r2SCAN gives BeNi$_2$Si$_2$ in P3m1 a ΔH$_f$ of -0.42 eV per atom.